NiZnAl4 in P4/mmm (spin-orbit: if heavy) was studied in r²SCAN with the coupling to phonons, where its r2SCAN electronic specific heat coefficient γ, including any spin-orbit correction equals 5.13 mJ/(mol K²).
Within Boltzmann equation in the hybrid HSE06, GePtSe in Pca2_1 is found to have a κ_C/(κ_P + κ_C) at room temperature (phonon BTE, HSE06) of 0.38 %, a lattice thermal conductivity anisotropy ratio κ_max/κ_min at room temperature (BTE, HSE06) of 1.32, a lowest principal lattice thermal conductivity (LTC) at room temperature from an HSE06 phonon BTE calculation of 15.39 W/mK, a HSE06 mean relative line width of the phonon modes at room temperature from the Peierls-Boltzmann equation of 0.28 % and a directionally averaged HSE06 κ_L at room temperature of 18.1 W/mK.